Calculated properties

W$_{5}$Ge$_{2}$Si$_{8}$ [C2/m, No. 12] was studied in PBE, where its lattice parameter a equals 8.589 Å, its cell parameter along the b axis equals 3.254 Å, its c-axis lattice parameter equals 15.27 Å and its β (conventional cell) equals 99.12 °. Cu substituting for Cd in CdZnSn2O6 [R3] (1 in 4) was studied in LDA, where its lattice parameter a equals 5.347 Å, its c-axis lattice parameter equals 14.11 Å, its average distance from the dopant site to its 6 nearest neighbors equals 2.160 Å and its ΔV$_{atom}$/V$_{atom}$ equals -1.584 %. TaMoS$_{3}$Se [P3m1, No. 156] was studied in PBE+D3(BJ), where its lattice parameter a equals 3.259 Å and its c-axis lattice parameter equals 12.15 Å. delta3-MoN was studied in PBEsol, where its lattice parameter a equals 5.684 Å and its c-axis lattice parameter equals 5.620 Å. Experiment gives it a = 5.725, c = 5.608 Å (hexagonal, superstructure cell with doubled axes).